DFT results

Task: estimate the DFT-r2SCAN result for ThMoTe$_{2}$O$_{9}$ (C2/c).
Answer: mean net atomic charge of Th from Bader analysis 2.92 e, mean net atomic charge of Mo from Bader analysis 2.74 e, mean net atomic charge of Te from Bader analysis 2.45 e and mean net atomic charge of O from Bader analysis -1.17 e

Task: estimate the DFT-r2SCAN result for SrIrPdIn$_{2}$ (P4/nmm).
Answer: Bader volume averaged over Sr sites 19.4 Å³, Bader volume averaged over Ir sites 29.9 Å³, Bader volume averaged over Pd sites 23.9 Å³ and Bader volume averaged over In sites 20.7 Å³

Q: What does DFT-r2SCAN give for Fe$_{3}$Sn$_{2}$S$_{2}$ (R$\bar{3}$m)?
A: The unscreened free-electron (Drude) plasma energy is 3.98 eV, the lowest principal unscreened plasma frequency is 3.64 eV, the lowest plasmon excitation energy is 18.57 eV, the α$_{s}$ (opaque sample) is 50 %, the T$_{lum}$ (film thickness 10 nm) is 29 % and the spectral width of the indefinite-permittivity range is 0.00 eV.

Q: What does r2SCAN+rVV10 give for W3MoTe2Se2S4 (P3m1)?
A: The L* (CIELAB colour) is 70, the CIELAB red-green coordinate a* is 1, the b* is -3 and the CIE 1976 a,b chroma is 3.

Q: What does DFT-r2SCAN give for Ag6ZnSb (P-1)?
A: The E$_{f}$ is 0.08 eV per atom.

Task: estimate the r2SCAN+U result for W$_{2}$(PO$_{4}$)$_{3}$ (P2$_{1}$/c).
Answer: net magnetic moment μ 0.00 μB/atom

Task: estimate the DFT-r2SCAN result for Hf$_{3}$N$_{2}$ (R3m).
Answer: bulk elastic modulus 212 GPa

Task: estimate the DFT-r2SCAN result for Ru6Al5As (Immm).
Answer: Bader volume averaged over Ru sites 20.2 Å³, Bader volume averaged over Al sites 4.9 Å³ and Bader volume averaged over As sites 13.3 Å³